- MnNi3Pd (Cm): GAM mean density of states in a window of roughly ±0.4 eV centred on E_F 1.152 states/eV per atom, spin polarisation of the electronic states near the Fermi level -58.66 %, maximum atom-resolved spin moment 3.385 μB
- AsGa4InSb4 (R3m): HSE mean density of states in a window of roughly ±0.2 eV centred on E_F 0.027 states/eV per atom
- CaCuIn2 (Cmcm), strontium incorporated on the calcium sublattice (Sr_{Ca}), 1 in 8: HSE mean density of states in a window of roughly ±0.4 eV centred on E_F 0.272 states/eV per atom
- Pd7Te (Fm-3m), neutral Pd vacancy (next to 12 Pd), 32-atom cell: optB86b-vdW mean density of states in a window of roughly ±0.4 eV centred on E_F 1.259 states/eV per atom
- hexagonal delafossite CuO2Sc, rhenium incorporated on the scandium sublattice (Re_{Sc}), 12.5% Re: PBEsol+SOC (remark: doubtful: the moment doesn't fit the electron count, so bands are partly filled on this k-mesh) total magnetic moment per cell 1.778 μB, maximum atom-resolved spin moment 1.390 μB, maximum absolute local orbital moment 0.164 μB
- F3KSn (P21/m): CAM-B3LYP (remark: doubtful: it relaxed to a cell whose proportions differ from the given one's by over 8%) calculated widest gap in the density of states around E_F 7.562 eV, calculated occupied-unoccupied gap 7.562 eV
- S5SeTe2Zn8 (P3m1), neutral zinc vacancy (V_{Zn}) (site 3 of 8), 48-atom cell, from the pure elements: GGA-PBEsol defect formation energy 2.78 eV
- CN2VW2 (P-6m2): GGA-PBEsol calculated bandgap 0.00 eV